First-principles data

Cs3Ag2Cl3Br2 (Fmmm), tellurium substituting for chlorine (next to 6 Cs), 1 out of 9 | r²SCAN | lattice constant a 7.405 Å | lattice constant b 7.410 Å | lattice constant c 27.57 Å | mean distance from the doped site to its 6 nearest neighbours 3.861 Å | change in volume per atom 1.551 %
Sr2Au (I4/mcm), copper substituting for gold, 1 out of 8 | r²SCAN | lattice constant a 7.656 Å | lattice constant c 7.337 Å | mean distance from the doped site to its 10 nearest neighbours 3.396 Å | change in volume per atom -0.131 %
cation-ordered rock-salt Li3NbO4, tin substituting for niobium, 1 out of 4 | r²SCAN | lattice constant a 8.420 Å | mean distance from the doped site to its 3 nearest neighbours 2.018 Å | change in volume per atom 1.229 %
SrRu2O6 (P-31m), Cl substituting for O, 1 in 18 | r²SCAN | lattice constant a 5.243 Å | lattice constant c 5.386 Å | mean distance from the doped site to its 2 nearest neighbours 2.436 Å | change in volume per atom 4.618 %
Ge9Si (Cm) | r²SCAN | lattice constant a 13.24 Å | lattice constant b 3.994 Å | lattice constant c 9.781 Å
RhCo5Ni4 (P1) | r²SCAN | lattice constant a 4.315 Å | lattice constant b 4.998 Å | lattice constant c 5.608 Å
stannite Cu2ZnGeS4 (I-42m), tin substituting for sulfur, 1 out of 16 | r²SCAN | lattice constant a 5.312 Å | lattice constant c 10.76 Å | mean distance from the doped site to its 4 nearest neighbours 2.581 Å | change in volume per atom 2.467 %
Cu3ZnF8 (Cm), antimony substituting for copper (site 2 of 3), 1 out of 9 | GGA-PBEsol | lattice constant a 13.19 Å | lattice constant b 3.900 Å | lattice constant c 6.612 Å | mean distance from the doped site to its 5 nearest neighbours 2.143 Å | change in volume per atom 1.537 %
BiAsS3 (Pnma) | GGA-PBEsol | lattice constant a 9.214 Å | lattice constant b 3.773 Å | lattice constant c 12.99 Å | density 5.591 g/cm³ | mean distance to the nearest neighbour 2.506 Å | shortest distance between two atoms 2.384 Å
BeZn3S4 (I-42m) | r²SCAN | lattice constant a 5.262 Å | lattice constant c 10.48 Å
La3Ir7Pd2 (C2/m) | r²SCAN | lattice constant a 9.284 Å | lattice constant b 5.363 Å | lattice constant c 9.448 Å
Mg3Hg2ZnTe6 (P3m1), Ca substituting for Mg (site 3 of 3), 1 in 9 | r²SCAN | lattice constant a 4.580 Å | lattice constant c 22.46 Å | mean distance from the doped site to its 4 nearest neighbours 3.019 Å | change in volume per atom 1.602 %
MgAg2GeSe4 (I-4), Na substituting for Ag (site 2 of 2), 1 in 8 | r²SCAN | lattice constant a 6.106 Å | lattice constant c 11.20 Å | mean distance from the doped site to its 4 nearest neighbours 2.798 Å | change in volume per atom 0.981 %
Hf3TaNb3C7 (Cm) | r²SCAN | lattice constant a 5.563 Å | lattice constant b 3.212 Å | lattice constant c 18.45 Å
La2Si2O7 (C2/m) | HSE | lattice constant a 7.240 Å | lattice constant b 9.495 Å | lattice constant c 4.787 Å | density 4.585 g/cm³ | mean distance to the nearest neighbour 1.770 Å | β of the conventional cell 101.0 °; vs measured: La2Si2O7 (monoclinic, P21/c): density 4.85 g/cm³
Na2SrThTe4 (P2/m) | HSE | lattice constant a 7.932 Å | lattice constant b 4.613 Å | lattice constant c 8.019 Å
ScCu6Si2 (P4/mmm) | r²SCAN | lattice constant a 3.836 Å | lattice constant c 8.066 Å
NbC (P-6m2) | r²SCAN | lattice constant a 3.058 Å | lattice constant c 2.864 Å | density 7.510 g/cm³ | mean distance to the nearest neighbour 2.273 Å | mean distance from Nb to its 6 nearest neighbours 2.273 Å; vs measured: NbC (rock-salt, Fm-3m): density 7.6 g/cm³
FeCo5 (P-62m) | GGA-PBEsol | lattice constant a 4.262 Å | lattice constant c 4.007 Å
vysotskite (PdS) (P42/m), Mg substituting for Pd (site 2 of 3), 1 in 16 | HSE | lattice constant a 6.509 Å | lattice constant c 6.592 Å | mean distance from the doped site to its 4 nearest neighbours 2.481 Å | change in volume per atom 1.398 %
BaCa4Pd5 (P4/mmm) | r²SCAN | lattice constant a 3.582 Å | lattice constant c 17.81 Å
InGa4P2As3 (I-4m2) | r²SCAN | lattice constant a 4.008 Å | lattice constant c 28.40 Å
Ta11CdSe24 (P31m) | rVV10 | lattice constant a 6.122 Å | lattice constant c 25.76 Å
PdNi5 (P-3m1), platinum substituting for nickel (site 3 of 3), 20% Pt substitution | GGA-PBEsol | lattice constant a 2.608 Å | lattice constant c 12.39 Å | mean distance from the doped site to its 12 nearest neighbours 2.667 Å | change in volume per atom 8.205 %
W4Ir4MnCo7 (Cm), large pair separation | r²SCAN | lattice constant a 10.44 Å | lattice constant b 8.522 Å | lattice constant c 9.232 Å | shortest distance between the two Mn atoms 5.252 Å
VMnGaC (P-3m1) | r²SCAN | lattice constant a 2.903 Å | lattice constant c 12.66 Å
Ru3Sn7 (Im-3m), Al substituting for Sn (7-fold site), 1 in 28 | r²SCAN | lattice constant a 9.381 Å | mean distance from the doped site to its 7 nearest neighbours 2.802 Å | change in volume per atom -0.754 %
MgCdO2 (Pmmn) | HSE | lattice constant a 3.122 Å | lattice constant b 4.496 Å | lattice constant c 6.405 Å
MnSbTe (P21/c) | GGA-PBEsol | lattice constant a 6.589 Å | lattice constant b 6.455 Å | lattice constant c 6.576 Å | density 8.062 g/cm³ | mean distance to the nearest neighbour 2.557 Å | β of the conventional cell 116.3 °
wurtzite MgTe (P63mc), Ge substituting for Te, 1 in 18 | r²SCAN | lattice constant a 4.579 Å | lattice constant c 7.416 Å | mean distance from the doped site to its 4 nearest neighbours 2.738 Å | change in volume per atom -0.460 %
RuSe2 (C2/m) | r2SCAN+D3(BJ) | lattice constant a 11.51 Å | lattice constant b 7.147 Å | lattice constant c 8.007 Å | density 7.251 g/cm³ | mean distance to the nearest neighbour 2.437 Å | β of the conventional cell 133.9 °; vs measured: RuSe2 (pyrite, Pa-3): density 8.25 g/cm³
Cs2NaLiTe2 (P-4m2), calcium substituting for sodium, 1 out of 4 | r²SCAN | lattice constant a 5.224 Å | lattice constant c 8.450 Å | mean distance from the doped site to its 4 nearest neighbours 3.031 Å | change in volume per atom 0.152 %